First-principles data

With DFT (PBE), we obtain for ZrTa$_2$C$_3$ [P-3m1] a mean density of states in a window of roughly ±0.2 eV centred on E$_F$ of 0.290 states/eV per atom.
With DFT (PBE), we obtain for HfMo$_2$N$_3$ [P-3m1] (on the lattice of HfTa2N3) a mean density of states in a window of roughly ±0.2 eV centred on E$_F$ of 0.565 states/eV per atom.